Compound  Space group  System  Theory  Remark  Substitutional energy [eV]
AgAl6  R-3m  Cd substituting for Ag, 1 in 4  DFT (LDA)  doubtful: it includes the strain energy of another functional's geometry  0.49
NbIr3  Pm-3m, #221  substitutional Sn on the Ir site, 1/24 substitution  DFT (PBEsol)  -  1.40
BaH2At  Cm, #8  substitutional Se on the At site (22-fold site), 1/8 substitution  hybrid DFT (HSE06)  doubtful: it includes the strain energy of another functional's geometry  2.45
Ga7AlAs8  Fmm2, #42  substitutional Zn on the Ga site (site 2 of 3), 1/14 substitution  PBEsol+D3  doubtful: it includes the strain energy of another functional's geometry  0.55
BaZn6Si2  P4/mmm  Cd substituting for Zn (12-fold site), 1 in 24  r2SCAN+D4  -  0.10
Hf2Co12Si7  P-6, #174  substitutional Ir on the Co site (4-fold site), 1/24 substitution  DFT (PBEsol)  -  -0.09
Zr2Pd4ZnAl  P-3m1, #164  substitutional Fe on the Pd site (next to 4 Pd, 3 Zn and 4 Zr), 1/16 substitution  DFT (PBEsol)  -  1.44
Ti2Ta2Ru3Cu  R3m, #160  substitutional Pt on the Cu site, 1/4 substitution  rev-vdW-DF2  doubtful: it includes the strain energy of another functional's geometry  -1.04
CdP2  Pna21, #33  substitutional Mg on the Cd site, 1/8 substitution  r2SCAN+rVV10  -  -0.86
K2MgC2O6  R-3m, #166  substitutional Ag on the Mg site, 1/4 substitution  MS-PBEl  doubtful: it includes the strain energy of another functional's geometry  6.81
wurtzite CdSe  -  substitutional Ca on the Cd site, 1/18 substitution  hybrid DFT (HSE06)  doubtful: it includes the strain energy of another functional's geometry  -2.25
MgPd7Te2  Fmmm  I substituting for Te, 1 in 6  SevenNet-0 (machine-learned potential)  -  1.33
ScIn2N3  P-3m1, #164  substitutional Hf on the Sc site, 1/4 substitution  AM05  doubtful: it includes the strain energy of another functional's geometry  0.80
Pt5Ni3Cu8  C2/m, #12  substitutional Au on the Pt site (site 1 of 3), 1/15 substitution  DFT (r2SCAN)  -  0.53
Zr2PdNi3Al2  P3m1, #156  substitutional Ga on the Al site (next to 3 Ni and 3 Pd), 1/8 substitution  DFT (PBEsol)  -  0.15
Nb2Mn3Rh  P63/mmc, #194  substitutional Cu on the Rh site, 1/6 substitution  r2SCAN+SOC  -  0.89
MgPd9Zn2  P4/mmm, #123  substitutional Al on the Zn site, 1/8 substitution  DFT (r2SCAN)  -  -1.13
HfMoGa6  P4/mmm  Ti substituting for Hf, 1 in 4  r2SCAN+D3(BJ)  -  -0.03
SnGe4  C2/m, #12  substitutional In on the Sn site, 1/6 substitution  DFT (LDA)  doubtful: it includes the strain energy of another functional's geometry  -0.09
Au2Cu3Zn3  Pmmm, #47  substitutional Ni on the Cu site (next to 4 Au, 4 Cu and 4 Zn), 1/12 substitution  DFT (r2SCAN)  -  0.10
Pb7S2Te5  P-1  Ge substituting for Pb (next to 3 S and 3 Te), 1 in 14  r2SCAN+rVV10+SOC  doubtful: the cells may differ in a second way, such as a distortion that only some of them made, so their differences needn't come from the stated change  0.83
Sn2Ge2Si3  P1, #1  substitutional P on the Si site (site 5 of 6), 1/12 substitution  GAM  doubtful: it includes the strain energy of another functional's geometry  0.37
CaBi2SnO6  R3, #146  substitutional Sb on the Sn site, 1/4 substitution  hybrid DFT (HSE06)  doubtful: it includes the strain energy of another functional's geometry  2.60
VCo2Si3  R3m, #160  substitutional Pt on the Co site (next to 7 Si and 1 V), 1/8 substitution  PET-OMat-S (machine-learned potential)  -  -0.38
MgCd7Te8  I-42m, #121  substitutional vanadium on the Cd site (site 3 of 3), 1/14 substitution  DFT (PBEsol)  -  1.76
InGa5PAs5  P2, #3  substitutional Te on the As site (site 3 of 3), 1/10 substitution  r2SCAN+D4  doubtful  1.12
Sr2AuGa4Ge3  P-4m2  Ag substituting for Au, 1 in 4  hybrid DFT (HSE06)  -  0.71
Cs2As3  Fmmm, #69  substitutional Sn on the As site (site 2 of 2), 1/18 substitution  DFT (LDA)  doubtful: it includes the strain energy of another functional's geometry  0.60
TiMo2Si2C5  R3m, #160  substitutional In on the Ti site, 1/4 substitution  PET-MAD-S 1.6 (machine-learned potential)  -  3.37
Pd2Se3  R-3c, #167  substitutional S on the Se site, 1/24 substitution  hybrid DFT (HSE06)  doubtful: it includes the strain energy of another functional's geometry  0.25
La2ScPdO6  C2/m, #12  substitutional F on the O site (4-fold site), 1/18 substitution  DFT (PBEsol)  -  -0.77
TaMoSi  P-62m  Mn substituting for Mo, 1 in 9  r2SCAN+rVV10  -  0.37